Computed values

| Compound | Symmetry | Theory | Long-wavelength refractive index | Electronic dielectric constant | RI at 589 nm | Δn(λ → ∞) | Optical anisotropy Δn (589 nm) | V_d |
|---|---|---|---|---|---|---|---|---|
| Sr2CmNbO6 | P2_1/c | r2SCAN shifted to the HSE06 gap | 2.05 | 4.22 | 2.11 | 0.010 | 0.011 | 27 |